When a surface Hf atom (bonded to 5 O, and to 3 F of the adsorbate; 1.1 Å below the adsorbate-free surface's top heavy atom) beside intact adsorbed WF6 on clean (001) face of HfO2 in the monoclinic phase (θ = 0.95 nm⁻²) is calculated with r2SCAN ΔSCF on r2SCAN+rVV10 geometries (remark: its lab check passed, but had no case like this; the surface is metastable, as it has a lower form; its calibration, in a metal, may not carry over; at best metastable, as a reacted form is lower; a bond of the surface opens; less sure for a transition metal in a compound), the core-level Hf 4f7/2 binding energy (from the vacuum level of the adsorbate-free surface, calibrated to one measured line) is 22.71 eV.